Computed values

We ran r2SCAN on LaZrAg₂Sb₂ (space group P-3m1, #164) and found that its D_calc is 7.978 g/cm³, its mean distance to the closest neighbouring atom is 2.881 angstrom, its a is 4.660 angstrom, its c is 7.631 angstrom and its mean bond length between the Ag site and its 7 nearest neighbours is 2.933 angstrom.